DFT results

| Crystal | System | Functional | Remark | Result |
|---|---|---|---|---|
| pristine ruthenium (0001) substrate | Cl atom (bonded to 3 Ru of the surface) of the adsorbed product of the step SiCl4 → SiCl3* + Cl*, surface coverage 0.99 nm⁻² | PBEsol ΔSCF on r2SCAN+rVV10 geometries | not checked against measurements; the product may have lower forms | Cl 2p3/2 binding energy shift relative to Cl bonded to Si in gas-phase SiCl4 (work function of the adsorbate-free surface added) -2.54 eV |
| hydroxylated cubic bixbyite In2O3(111) (3.4 bridging OH/nm²) | F atom (bonded to 3 In of the surface) of reacted MoF6 (split into F5MoO (with O from the slab, on In) and F (on In)), surface coverage 0.56 nm⁻² | HSE06 ΔSCF on r2SCAN+rVV10 geometries | not checked against measurements; other products may be lower | EB(F 1s) − EB(F 1s, F bonded to Mo in MoF6 gas) -4.11 eV |